When Mg24IrMo6ReN32 (space group Cm) is calculated with r2SCANh, the cell volume per atom is 12.7 Å3/atom.